formula, space group, case, functional, remark, isotropic ¹⁷⁷Hf hyperfine coupling a [MHz], axial ¹⁷⁷Hf hyperfine coupling b (A∥ = a + 2b) [MHz]
monoclinic HfO2, #14, "Lu_{Hf}–In_{Hf}, charge -1, spin 1/2, about C1 symmetry, nucleus: Hf with 7 O at 2.05 to 2.21 Å, 2.1 Å from the atom with the most spin", HSE06 hybrid DFT, this charge is never the stable one; the isotropic part lacks core polarization, -21.7, -0.82